Computed values

When the W(100) slab with a single N-for-W substitution at 4.6 Å depth (N relaxes off the site) is calculated with rev-vdW-DF2 (remark: this method missed its lab check on pure metals), the E_form(N_W) with respect to NH3(g) − 3/2 H2(g) and solid W is 2.78 eV. When the gas-phase reaction TiCp2HCl → TiCp2 + HCl is calculated with CCSD(T)//PBE0-D3(BJ) (remark: not checked against measurements), the enthalpy of reaction at 298 K is 221.5 kJ/mol. We ran HSE06 on the vacancy–Al complex (V_O–Al_Zn) in monoclinic InGaZnO4 [P2/m, no. 10] (with its cations ordered, on the O site with 2 Ga + 2 Zn neighbours at a mean 2.03 Å, net spin 1 μB at charge +2 and 0 μB at charge +1, in a metastable form at charge +2) (remark: one charge is never the lowest (negative U); the pair isn't bound at some charges; such values missed their lab check) and found that its lattice relaxation energy in charge state +2, starting from the relaxed structure of charge state +1 is 1.28 eV, its mean number of phonons emitted (Huang–Rhys factor) on relaxing in charge state +2 from the charge +1 geometry is 60, its 1D effective phonon energy ħΩ, charge +2, +2/+1 CCD is 18 meV, its lattice relaxation energy in charge state +1, starting from the relaxed structure of charge state +2 is 1.16 eV, its mean number of phonons emitted (Huang–Rhys factor) on relaxing in charge state +1 from the charge +2 geometry is 49 and its 1D effective phonon energy ħΩ, charge +1, +2/+1 CCD is 20 meV. We ran HSE06-D3(BJ)//r2SCAN+rVV10 with a CCSD(T) cluster correction on the etch step (*O)Si(OH)3 + H2O(g) + NH3(g) → *OH + NH3(g) + Si(OH)4(g) (H2O breaking the last Si-O back bond, with NH3 as the proton's relay; once the site has reacted with 1 H2O) on hydroxylated α-quartz SiO2(0001) (9.7 geminal silanols/nm²) (1.44 nm² cell) (remark: r2SCAN+rVV10 missed its lab check on barriers) and found that its activation energy Ea with respect to the adsorbed reactant state is 0.95 eV and its energy of the transition state with respect to the infinitely separated reactants is -0.15 eV. We ran r2SCAN + defect scattering theory on Pd vacancy in PdSi [Pnma] (remark: not checked against measurements) and found that its Tr(Δρ0)/(3c) (c → 0) is 18.1 μΩ cm per at.%, its a-axis residual resistivity per atomic percent in the dilute limit is 16.0 μΩ cm per at.%, its dilute-limit defect resistivity per at.% for current along b is 16.4 μΩ cm per at.% and its Δρ0,c per at.% in the dilute limit is 21.9 μΩ cm per at.%. When Zn-site Be (Be_Zn) in B4 ZnO (neutral, averaged over directions) is calculated with HSE06 (partly with r2SCAN force constants) + T-matrix and Boltzmann transport (remark: the same calculation in r2SCAN missed its lab check), the lattice contribution to the thermal conductivity at room temperature with 1 × 10¹⁷ defects per cm³ is 54.1 W/m-K, the 300 K lattice thermal conductivity at a defect density of 1E18 cm-3 is 54.0 W/m-K, the lattice thermal conductivity κl (300 K, 1e19 defects/cm³) is 52.8 W/m-K, the κ_latt(300 K) at a defect concentration of 1×10²⁰ cm⁻³ is 44.3 W/m-K and the κL at room temperature with 1 × 10²¹ defects/cm³ is 21.5 W/m-K. We ran r2SCAN-D4//ωB97X-D3(BJ) on the gas-phase dissociation AlMe2(iBu) → AlMe2 + iBu (remark: not checked against measurements) and found that its D_0 is 3.06 eV. When the cobalt–iridium neutral-atom pair in isolation (lowest electronic state found, spin-unrestricted) is calculated with scalar-relativistic PBE0 (remark: unlike r2SCAN's), the number of excess majority-spin electrons at a distance of 1.5 Å is 2 and the number of excess majority-spin electrons at a distance of 2 Å is 4. We ran DD-r2SCAN on Si-site Mn (Mn_Si) in zinc-blende Si0.5Ge0.5 (an ordered alloy, net spin 3 μB at charge 0 and 4 μB at charge -1) (remark: may be a broken-symmetry spin state) and found that its ε(0/1-) − Ev is 0.41 eV and its Ec − ε(0/1-) is 0.69 eV. We ran r²SCAN on Br trapped at a vacancy of Al in tetragonal CuAl2 [I4/mcm, no. 140] (Br next to 6 Al and 4 Cu) (remark: not checked against measurements; the small cell strains the interstitial, raising its energy) and found that its interstitial Br–vacancy binding energy without zero-point correction (positive = attractive) is 2.02 eV and its vacancy trapping energy of interstitial bromine with zero-point correction (positive when trapping is favorable) is 2.03 eV. When a Hf-site vacancy (V_Hf) in hafnon (HfSiO4) (in its lowest form at each charge) is calculated with DD-r2SCAN (remark: not checked against measurements), the V_rel (q = -2, EF = VBM) is 6.6 Å³, the relaxation volume (charge state -2, electron reservoir at the CBM) is -1.2 Å³, the slope of defect formation energy vs. (001) biaxial tensile strain, charge state -2, Fermi level at VBM is -76 meV/%, the dE_f/dε for uniaxial stress ∥ [100] (ε > 0 in tension, q = -2, EF = E_VBM, min. over orientations) is -99 meV/% and the formation energy change per unit tensile strain under [100] uniaxial stress, highest value over orientations, q = -2, EF at the valence band maximum is 27 meV/%. When a N-site vacancy (V_N) in hexagonal BN (at the measured lattice, charge 0, spin 1/2, about Cs symmetry, nucleus: N with 3 B at 1.44 to 1.45 Å, 4.38 Å from the atom with the most spin, mean of 2 alike) is calculated with r2SCAN on HSE06 geometries (remark: in a test radical the isotropic part was over 25% off the all-electron value), the a_iso(¹⁴N) is 1.92 MHz and the dipolar hyperfine coupling T of ¹⁴N (A∥ = A_iso + 2T) is 0.49 MHz. We ran r2SCAN+rVV10 on a 5-layer stack of WS2 in AbA CaC AbA BaB AcA stacking (sites lettered from the bottom, anions in capitals) (remark: not checked against measurements) and found that its valence-band maximum (VBM) at Γ vs. vacuum above the slab is -5.387 eV, its proportion of the valence-band-edge state localised in layer 1 from the bottom is 4 %, its proportion of the valence-band-edge state localised in layer 2 from the bottom is 19 %, its proportion of the valence-band-edge state localised in layer 3 from the bottom is 36 %, its proportion of the valence-band-edge state localised in layer 4 from the bottom is 32 % and its proportion of the valence-band-edge state localised in layer 5 from the bottom is 10 %. We ran ωB97M-V/SMD//B3LYP-D4 on aqueous-phase Si(OH)3-NHBH2 (before any attack on the bond shown by the dash) and found that its Si-N Wiberg bond order (bond to the leaving group) is 0.69, its q_IAO(central Si) is 1.93 e, its IAO atomic charge on the departing N atom is -0.98 e, its E(HOMO) is -10.914 eV and its E(LUMO) (may correspond to a diffuse state) is 0.656 eV. We ran r²SCAN on Cl substituting for Sc at the coincidence interface of Al3Sc(111) with Ti-terminated TiN(111) (most stable site, one solute atom per 0.87 nm², matched at 1:4 surface cells, rotated by 0°, TiN strained by -3.4% and -3.4%) (remark: an idealized interface, with no sites tried inside the TiN) and found that its distance between the chlorine solute and its closest titanium neighbor is 2.36 Å, its distance between the chlorine solute and its closest aluminum neighbor is 3.00 Å, its QTAIM charge of the Cl solute is -0.99 e, its Hirshfeld-projected local moment on the Cl impurity atom is 0.00 μ_B and its V_Vor(Cl solute) is 16.6 Å³. When the H–Al complex (H_i–Al_Hf) in orthorhombic HfO2 [Pca21, no. 29] (charge -2, C1 symmetry) is calculated with r²SCAN, the smallest bond length r(H–Hf) at the defect centre (96-site cell, one-point Brillouin-zone sampling) is 1.978 Å and the total spin magnetic moment is 0 μ_B. When an ordered monolayer of the silanetriol C8H20O3Si (O-H* + R-Si(OH)3 → O-Si(OH)2R* + H2O, R = octyl) on hydroxylated α-Al2O3(0001), with 15.3 bridging OH per nm² (5.11 molecules per nm², 1 per cell) is calculated with optB88-vdW on rev-vdW-DF2 geometries (remark: this kind of calculation missed its lab check; such changes were mostly too negative; the silanes aren't cross-linked), the ΔWF upon coating (vacuum-level offset, band bending not included) is 0.98 eV. We ran RPBE on rescaled r2SCAN geometries on a free-standing 0.78 nm thick (111) film of cubic RuAl [Pm-3m, no. 221] (9 atomic layers, both faces Al-terminated, 300 K, current along [1-21]) (remark: not checked against measurements) and found that its ballistic conductance per unit width at E − EF = -0.2 eV is 7.13 G₀/nm, its ballistic conductance per unit width at E − EF = -0.1 eV is 6.22 G₀/nm, its ballistic conductance per unit width at E − EF = +0.1 eV is 5.19 G₀/nm and its ballistic conductance per unit width at E − EF = +0.2 eV is 6.12 G₀/nm. When the gas-phase abstraction PtF6 + SiH3 → PtF5 + SiH3F is calculated with ωB97X-D3(BJ), the Hirshfeld stockholder charge on the first product's platinum atom is 1.01 e, the interatomic distance R(Si-F) of the newly created bond in the second product is 1.61 Å, the Si–F Mayer bond order in the second product (new bond) is 1.06 and the Hirshfeld (stockholder) charge on the second product's Si atom is 0.43 e. We ran HSE06-D3(BJ) on r2SCAN+rVV10 geometries on a parallel bilayer of WSe2 sliding from AbA BcB to AbA CaC stacking (at -4% biaxial strain, sites lettered from the bottom, anions in capitals) (remark: not checked against measurements) and found that its change in the electrostatic potential rise from the vacuum below to the vacuum above is 63.5 mV and its magnitude of ΔP_2D/2 on switching (out-of-plane dipole per unit area) is 0.281 pC/m. When the Si–N scission of a water-solvated silicon nitride cluster (Si(OH)3-NH2) by H3PO4 in combination with the H3O⁺ cation (3 further explicit waters, etchant at 1 mol/L, its parts already together, associative path) is calculated with PBE0-D3(BJ)/SMD//B3LYP-D4 (remark: this method missed its lab check), the ΔG of the reactant complex vs. separated reactants (25 °C) is -27.0 kJ/mol, the relative Gibbs energy of TS1 (Si-O formation, 25 °C, separated reactants taken as zero) is -14.4 kJ/mol, the Gibbs energy of the addition intermediate at 25 °C measured from the isolated reactants is -44.3 kJ/mol, the ΔG_TS2 (Si-N breaking + H transfer, T = 25 °C, relative to the free reactants) is -20.2 kJ/mol and the Gibbs free energy change from the separated reactants to the product complex at 25 °C is -97.0 kJ/mol. When an O atom (bonded to 1 In and 2 Ga at 1.82 to 2.39 Å) in amorphous 4:2:3 indium-gallium-zinc oxide (defect-free, quenched sample 4) is calculated with r2SCAN with semicore states (remark: such values missed their lab check; a learned potential made the glass), the ¹⁷O quadrupole coupling C_Q (eQV_zz/h) is -4.66 MHz. We ran HSE06 band edges on the r2SCAN+rVV10 line-up on a shorted capacitor of wurtzite Al0.75Y0.25N (0001) between N-ended NbN(111) electrodes (8 cation planes thick, ordered alloy with zigzag chains of the rarer cation, rock-salt NbN strained to fit the film, abrupt single-domain model) (remark: this method missed its lab check; the electrode is strained by up to 7.4%; an electrode reconstructed) and found that its electron Schottky barrier height with polarization pointing away from the interface is 2.27 eV, its electron injection barrier at the electrode to which the polarization points is 1.99 eV, its hole barrier height for polarization directed away from the interface is 1.81 eV and its hole SBH at the interface on the head side of the polarization vector is 2.09 eV. When the reaction O-H* + MoO2Cl2 → O-MoO2Cl* + HCl at a full inhibitor layer of bis(dimethylamino)dimethylsilane (bound by SiMe2(NMe2)2 + 2 H* → SiC4H13N* + C2H7N; 2.0 per nm²), less one molecule per cell, on a-WO3 with 4.1 OH/nm² (W native oxide model) (1.46 nm² cell, gas at 10 Pa) is calculated with transition-state theory on HSE06-D3(BJ)//r2SCAN+rVV10 (remark: not checked against measurements; one patch of a glass that a learned potential made; with estimated vibrations), the Arrhenius activation energy for desorption of the gaseous product at 400 °C is 0.56 eV and the log10 of the first-order rate constant for desorption of the gaseous product in s⁻¹ at 400 °C is 11.6. When the V_O-2H complex in a-GaZnO with Ga:Zn = 5:1 (mean over sites) is calculated with HSE06 + transition-state theory with r2SCAN prefactors (remark: a learned potential made the glass; not checked against measurements), the log10 of the rate per second for two H on metal sites converting to one H on metal and a hydroxyl, lowest-barrier path, charge 0, at 100 °C is -5.4, the log10 of the rate per second for two H on metal sites converting to one H on metal and a hydroxyl, lowest-barrier path, charge 0, at 250 °C is -0.1 and the log10 of the rate per second for two H on metal sites converting to one H on metal and a hydroxyl, lowest-barrier path, charge 0, at 400 °C is 2.9. We ran rev-vdW-DF2 on Al(iPr-amd)(CH3) adsorbed on Cu(111) (iPr-amd: N,N'-diisopropylacetamidinate) and found that its net charge of the adsorbed species by Bader analysis is 0.48 e, its ΔWF on adsorption, 1.41 nm² per adsorbate is -0.99 eV and its highest adsorbate normal-mode frequency (harmonic approximation) is 3057 cm^-1. We ran rev-vdW-DF2 on the reaction Ru(C2H5)Cp(CO)2* → Ru(C2H5)Cp(CO)* + CO* on Ru(0001) precovered with 10.1 H per nm² (1.59 nm² cell) (remark: the search may have missed a lower arrangement of the layer) and found that its length of the breaking Ru-C bond in the transition state is 2.48 Å, its abs(ν_imag) at the TS, rigid slab is 119 cm^-1, its Bader charge on the adsorbate in the transition state (net) is -0.59 e and its ΔE_ZPE‡ for the forward reaction is -0.01 eV. We ran DD-RSH-CAM on Mg-site Hf (Hf_Mg) in cubic MgO [Fm-3m, no. 225] (remark: spin-orbit coupling matters here, and is left out; less sure for a partly filled d or f shell; the host's gap may be too wide) and found that its ε(2+/1+) − Ev is 6.92 eV, its Ec − ε(2+/1+) is 1.61 eV, its ε(1+/0) − Ev is 7.82 eV and its Ec − ε(1+/0) is 0.70 eV. When an N atom (in C2H6N; bonded to 2 C, and to 2 Mo of the surface) of reacted Hf(NMe2)4 (split into C6H18HfN3 (on Mo and O) and C2H6N (on Mo)) on Mo(110) with one threefold-site O atom per two top-layer Mo atoms (2×1 periodicity) (coverage 0.89 per nm²) is calculated with RPBE ΔSCF on r2SCAN+rVV10 geometries (remark: not checked against measurements; other products may be lower), the ΔBE(N 1s) vs. N bonded to 2 C and Hf in Hf(NMe2)4(g) after adding Φ of the adsorbate-free surface is 0.30 eV. We ran HSE06 (relaxed in HSE06) on one added water molecule (whole or as two hydroxyls) in amorphous In-Ga oxide (In:Ga = 1:1) (at a site beside a void where it rests at charge 0 as two hydroxyls, with O bonded to In at 2.13 Å, In at 2.21 Å, and O bonded to In at 2.13 Å, In at 2.14 Å) (remark: a learned potential made the glass; not checked against measurements, and a related check on crystals missed; one site in one model) and found that its E_2OH − E_molecule is -0.55 eV. When Zr on Al's site in Al [Fm-3m] is calculated with PBEsol (remark: this method missed its lab check), the ΔE^f (hydrostatic, ΔV/V0 = -1.5%) is 59 meV, the ΔE^f (hydrostatic, ΔV/V0 = +1.5%) is -54 meV, the change in defect formation energy at -2% biaxial strain in the (111) plane is 113 meV, the change in defect formation energy at +2% biaxial strain in the (111) plane is -48 meV, the change in defect formation energy at -1% strain under uniaxial stress along [100] is 9 meV and the change in defect formation energy at +1% strain under uniaxial stress along [100] is -14 meV. We ran r2SCAN + spin-orbit coupling on Zr5Te4 [I4/m] (r2SCAN structure) and found that its mean Fermi velocity vF is 3.08 ×10⁵ m/s.